Simulation summary

## BaSrPb2Br8 (Pmmm)
r2SCAN+rVV10 shifted to the HSE06 gap results
static refractive index n(0): 2.05
electronic contribution to the dielectric constant: 4.18
optical constant n at 589 nm: 2.13
long-wavelength Δn: 0.005
optical birefringence at 589 nm: 0.008
constringence: 18

## HoPtGe2 (Immm)
r²SCAN results
Ge 4p orbital occupancy per atom: 2.8
germanium 4p band centre (filled states only, Fermi level at zero): -3.84 eV

## C3H8CoN2O6 (P212121)
r2SCAN+U+rVV10 shifted to the HSE06 gap results
absorption threshold for vertical transitions at α = 1 μm⁻¹: 4.90 eV
calculated absorption onset relative to the band gap: 0.08 eV
absorption threshold for vertical transitions at α = 10 μm⁻¹: 6.13 eV
direct optical absorption coefficient α at λ = 589 nm: 0.00 per μm
η_max of an ideal 0.5 μm thick solar cell (direct transitions only): 0.0 %

## CrPd3H (Pm-3m)
r²SCAN results
unscreened plasma frequency: 4.22 eV
root-mean-square Fermi velocity: 3.64 ×10⁵ m/s
resistivity–mean free path product (ρλ): 12.3 ×10⁻¹⁶ Ω m²